Computed values

HSE06 predicts that KIO4 (space group I41/a) has a theoretical E_gap of 4.6 eV.
HSEsol gives chalcopyrite CuInSe2 (space group I-42d) a theoretical E_gap of 0.8 eV. As measured, it has a band gap of 1.04 eV (chalcopyrite, 300 K).